DFT results

1. wurtzite AlN with Li on 2.08% of the cation sites and Hf on 4.17% of the cation sites, stress-free, one quasi-random Al45Hf2LiN48 cell, uniform polarization reversal through the layered hexagonal structure: r2SCAN+rVV10 mean travel of the anions relative to the cations 1.164 Å, effective charge of an anion over its travel -2.97 e